Simulation summary

When the reaction Ge* + 4 Hacac(g) → Ge vacancy holding 4 H + Ge(acac)4(g) at a top Ge atom (originally bonded to 5 O) on pristine rutile GeO$_{2}$(110) (simulation cell with a 1.43 nm² cross-section parallel to the surface) is calculated with RPBE//r2SCAN+rVV10 (remark: r2SCAN+rVV10 missed its lab check on which materials etch; sensitive to the slab's thickness), the overall reaction energy per atom removed is 0.88 eV.

We ran RPBE//rev-vdW-DF2 on CH$_{3}$CH$_{2}$OH* → CH$_{3}$CH$_{2}$O* + H* on Ir(111) precovered with 7.8 CO/nm² (1.03 nm² of surface per periodic cell) (remark: the layer rearranges into a higher form than its reference, and a lower one may exist) and found that its reverse activation barrier from the separately adsorbed products is 0.50 eV and its energy of the transition state less that on the clean surface, both relative to the gas is 0.82 eV.

When the reaction Co* + 2 Cl* + HNMe2(g) → CoCl(NMe2)(g) + HCl(g) at the added Co atom (originally bonded to 4 Cl) on CoCl$_{2}$(10-14) with a single CoCl$_{2}$ unit added (simulation cell with a 1.49 nm² cross-section parallel to the surface) is calculated with RPBE//r2SCAN+rVV10 (remark: r2SCAN+rVV10 missed its lab check on which materials etch; its electronic state is in doubt), the overall reaction energy per atom removed is 1.15 eV.

We ran ωB97X-D3(BJ) on gaseous FeCpMe(CO)2⁻ (doublet, anion of: dicarbonyl(cyclopentadienyl)(methyl)iron) and found that its zero-point energy is 3.659 eV.

We ran DLPNO-CCSD(T)/CBS//B3LYP-D4 plus ωB97M-V/SMD solvation on the splitting of Al(OH)$_{2}$(H$_{2}$O)-OAl(OH)$_{2}$(H$_{2}$O) (Al$_{2}$O$_{3}$ model cluster) at the Al–O bond by H$_{2}$O$_{2}$ (its O–O bond remaining unbroken) under aqueous conditions (plus 3 explicit H2O, etchant conc. 1 M, route beginning with attachment of the incoming group to the metal) (remark: this method missed its lab check; the metal has fewer neighbors than in many solids, so may react far more easily than its film; the metal may hold too few waters; ωB97M-V's barriers on metals are below measured ones; forms with a further bridge, which can be much lower, were left out) and found that its Gibbs energy barrier at 25 °C (largest rise from the reactants or any minimum reached first) is 56.1 kJ/mol and its log10 of the Eyring rate per bond in s⁻¹ (25 °C, 1 mol/L of etchant) is 3.0.

When a slab of Pca2_1 Hf$_{0.5}$Zr$_{0.5}$O$_{2}$(111) in contact on both sides with the (111) surface of short-circuited platinum electrodes (6 cation planes thick, ordered alloy, fcc Pt strained to fit the film, abrupt single-domain model, polarization counted from cubic fluorite, with 1/2 O added for each outermost cation at its top interface) is calculated with LDA on r2SCAN+rVV10 geometries (remark: not checked against measurements; an electrode reconstructed), the difference between the polarities in the two interfaces' mean electron barrier (polarized up minus down) is 0.28 eV and the energy difference between the polarities (polarized up minus down) is -0.58 J/m².

We ran r2SCAN+rVV10//rev-vdW-DF2 on the reaction Pt(acac)2(g) + 6 HCOOH(g) → Pt(s) + 16 CO(g) + 13 H2(g) (acac: acetylacetonate) (remark: this method missed its lab check, putting depositions too far uphill) and found that its electronic reaction energy is 21.86 eV, its reaction free energy with each gas at 1 bar (200 °C) is 3.66 eV, its reaction free energy with each gas at 1 bar (300 °C) is 0.60 eV and its reaction free energy with each gas at 1 bar (400 °C) is -2.48 eV.

When the reaction Ta(NH2)Cp(CO)3* → Ta(NH2)Cp(CO)2* + CO* on N-terminated ε-TaN(10-11) is calculated with optB88-vdW//rev-vdW-DF2 (remark: the same calculation in rev-vdW-DF2 missed its lab check; no saddle was found on the path), the energy of the proposed path's top above the adsorbed reactant is 0.14 eV.

When a C atom (in C9H17N2Zr; bonded to H, 2 C and Zr; one of 5 alike) of the adsorbed product of the step ZrCp(NMe2)3 → Zr(C5H5)(NMe2)2* + NMe2* on clean (10-10) surface of wurtzite ZnO (θ = 0.75 nm⁻²) is calculated with HSE06 ΔSCF on r2SCAN+rVV10 geometries (remark: not checked against measurements; the product may have lower forms), the core-level C 1s binding-energy shift (relative to C bonded to H, 2 C and Zr in gaseous ZrCp(NMe2)3) is 0.65 eV.

We ran RPBE on rescaled r2SCAN geometries on a free-standing 1.14 nm thick (110) film of WSi2 in I4/mmm (5 atomic layers, with 5.6 N atoms/nm² adsorbed in an ordered layer on the top face, 300 K, current along [1-10]) (remark: not checked against measurements) and found that its ballistic conductance per width is 6.71 G₀/nm, its ballistic conductance per cross-sectional area is 0.453 ×10¹⁵ S/m², its ratio to the bulk's ballistic conductance per area is 3.41, its ratio to the bulk's conductivity (at the same constant relaxation time) is 1.39 and its ratio to the clean film's ballistic conductance (along the same crystal direction) is 1.04.

We ran harmonic transition-state theory on RPBE//rev-vdW-DF2 on bond scission in Si$_{3}$H$_{8}$* yielding SiH$_{3}$SiHSiH$_{3}$* + H* on Si-terminated NbSi$_{2}$(10-12) after adsorption of an additional 13.7 Si atoms nm⁻² (1.53 nm² of surface per periodic cell) (remark: the layer has a lower arrangement that the search missed; the reactant is unbound in this method, so this means little) and found that its log10 of the forward rate constant in s⁻¹ (200 °C) is 4.7, its log10 of the forward rate constant in s⁻¹ (300 °C) is 5.9 and its log10 of the forward rate constant in s⁻¹ (400 °C) is 6.8.

We ran r²SCAN on Be$_{i}$ diffusion in hexagonal AlTi$_{2}$N in P6$_{3}$/mmc and found that its magnetic moment of Be (at the transition state) is 0 μB, its relaxation volume (at the transition state) is 6.5 Å³, its shortest Be-Al distance (at the transition state) is 2.13 Å and its shortest Be-Ti distance (at the transition state) is 2.49 Å.

We ran RPBE on rescaled r2SCAN geometries on He trapped at a vacancy of N in ZrN in Fm-3m (He next to 3 Zr and 3 N, including the vacancy's formation, He taken from He gas, removed N referred to the pure element) (remark: not checked against measurements) and found that its solution energy (without zero-point energy) is 5.94 eV and its solution energy (with zero-point energy from r2SCAN) is 6.05 eV.

We ran harmonic transition-state theory on RPBE//rev-vdW-DF2 on the dissociation of adsorbed Ni(CH$_{2}$CHCH$_{2}$)$_{2}$ into adsorbed Ni(CH$_{2}$CHCH$_{2}$) and CH$_{2}$CHCH$_{2}$ on Si-terminated NiSi$_{2}$(111) with 7.8 preadsorbed Cl atoms per nm² (1.15 nm² of surface per periodic cell) (remark: the surface itself rearranges; the layer rearranges into a higher form than its reference, and a lower one may exist; may be too fast, as any rise to the separated fragments isn't counted) and found that its log10 of the reaction probability per collision from the gas (300 °C, if the layer doesn't block it) is -25.7.

We ran r2SCAN on HSE06 geometries on the S$_{Ge}$–C$_{Ge}$ pair in Ge (at the measured lattice, charge +1, spin 1/2, about C3v symmetry, nucleus: C with 3 Ge at 1.99 to 2.00 Å, part of the defect and with the most spin) and found that its net spin on the atom (in its Voronoi cell) is 0.660 electrons.

We ran r2SCAN+rVV10//rev-vdW-DF2 on MoO$_{2}$Cl$_{2}$ adsorbed on Mo(321) with a precoverage of 12.6 NH nm⁻² (1.11 nm² of surface per periodic cell) (remark: the same calculation in rev-vdW-DF2 missed its lab check on clean surfaces; a bond is so stretched that an adsorbate may be little more than its pieces; it may split as it lands) and found that its adsorption energy (negative if bound) is -3.94 eV.

When the first-order saddle point on the gas-phase protolysis pathway from HfCl$_{3}$I + HI to HfCl$_{2}$I$_{2}$ + HCl (singlet PES) is calculated with ωB97X-D3(BJ), the H-Cl distance (forming bond) is 1.61 Å and the H-Cl Mayer bond order (forming bond) is 0.38.

We ran ωB97M-V with measured sublimation enthalpies on the reaction WH2Cp2(g) + 2 NH3(g) → W(s) + 4 C2H4(g) + 2 HCN(g) (remark: this method missed its lab check) and found that its reaction enthalpy at 298 K is 2.99 eV.

We ran r²SCAN on θ-CuAl$_{2}$(001) (Al-terminated)/TiN(001) CSL interface with Mn in place of Al (one solute atom per 0.72 nm², with TiN strained 0.3% and 0.3% to fit a 1:4 surface-cell match at 0° rotation) (remark: not checked against measurements; an idealized interface, with no sites tried inside the TiN) and found that its segregation energy from a substitutional site in bulk CuAl2 (negative if bound) (most stable site) is -0.11 eV.

When CCHCHCC* → CHCHC* + C2* on Si/Ti-terminated Ti$_{5}$Si$_{3}$(0001) is calculated with RPBE//rev-vdW-DF2 (remark: not checked against measurements; the program warned about an electronic state; an adsorbed atom has sunk below the surface), the reaction energy (each species adsorbed separately) is -1.91 eV.

When Zn on In's site next to a vacancy of In in bixbyite In2O3 in Ia-3 (on the In site with 6 O neighbours at a mean 2.18 Å and the In site with 6 O neighbours at a mean 2.19 Å, net spin 0 μB at charge -2 and 1 μB at charge -3, in a metastable form at charge -2) is calculated with r²SCAN (remark: one charge is never the lowest (negative U); a lower electronic state was found; the pair isn't bound at some charges; from an extrapolated curve; such values missed their lab check), the relaxation energy (charge -3, from the geometry of charge -2) is 3.51 eV.

When an extra Rh atom in organosilicate glass (SiCOH) with CH$_{2}$ as a quarter of its bridges (q = +3 e, Fermi level in mid-gap, arithmetic mean over the global-minimum sites of the cells) is calculated with DD-PBE0 on r2SCAN geometries (remark: not checked against measurements; the glass is a bond-switching model), the solution energy (against a free Rh atom) is 5.79 eV.

We ran DD-RSH-CAM on the point defect In$_{Mg}$ in cubic ordered Mg$_{0.75}$Cd$_{0.25}$Te in P-43m (chemically ordered alloy) (remark: a charge may not be stable; this method missed its lab check on levels) and found that its emission width at 300 K (hole capture at charge 0) is 0.37 eV.

When the etch step (*Si)SiCl3 + Br(g) → *Si• + SiBrCl3(g) (Br• breaking the last Si-Si back bond; once the site has reacted with 2 Cl2) on Si(100)-(2×1) slab fully Cl-capped at the dimers, one Cl per dimer atom (simulation cell with a 1.18 nm² cross-section parallel to the surface) is calculated with r2SCAN+rVV10 (remark: not checked against measurements; includes the strain of a crowded layer; without the halogen atom's spin-orbit coupling), the adsorption energy before reaction (negative if bound) is -0.29 eV and the reaction energy (from the separated reactants to the separated products) is -3.85 eV.